In vacancy near the interface of Al2O3 on In-terminated InP(001), 3.5 Å deep in InP, measured from interface 1 (upper cation-terminated (001) face of InP against Al2O3), 4 P neighbours; TASK (remark: one site in one model; a metastable level in HSE06; the defect moves or rebonds away from this site; includes a wider rearrangement of the stack; the same calculation in HSE06 missed its lab check); transition level above valence band of InP (0/-1) 1.34 eV